Calculations on gaseous HfH2(SH) (name: dihydrido(sulfanyl)hafnium) with ωB97M-V//ωB97X-D3(BJ) (remark: not checked against measurements) yield an adiabatic electron affinity including structural rearrangement of the anion of 3.39 eV. With transition-state theory on r²SCAN+rVV10, we obtain for TiCl4 adsorbed on a full inhibitor layer of bis(dimethylamino)dimethylsilane (bound by SiMe2(NMe2)2 → SiC4H12N* + C2H6N*; 1.1 per nm²) on bare TiN(100) (1.78 nm² cell, gas at 10 Pa) (remark: not checked against measurements; with estimated vibrations) a log10 of the equilibrium fractional coverage of the molecular (non-dissociated) precursor state at 250 °C, ignoring its reactions of 0.0. With r²SCAN+rVV10//rev-vdW-DF2, we obtain for NH2/Rh(211) (A = 1.07 nm²) (remark: the surface itself rearranges; the slab's lower magnetic state isn't used) an E_form per adsorbate (mean, 15.0 nm⁻², reference states NH3(g), H2(g)) of 0.04 eV. Calculations on a surface Ru atom (bonded to 9 Ru, and to N of the adsorbate; 0.1 Å above the adsorbate-free surface's top heavy atom) beside intact adsorbed NH3 on clean Ru(0001) (0.99 nm⁻² coverage) with r²SCAN ΔSCF on r²SCAN+rVV10 geometries yield a BE(Ru 3d5/2) relative to the Fermi edge with single-line experimental calibration of 279.84 eV, a Ru 3d5/2 chemical shift referenced to the substrate's own Ru 3d5/2 line of -0.15 eV, an initial-state term of ΔEB(Ru 3d5/2) relative to the substrate line of -0.13 eV and a final-state contribution to the Ru 3d5/2 core-level shift relative to the substrate peak of -0.02 eV.